[PBE] Pb5SSe2Te2 (R3m): calculated energy gap = 0.43 eV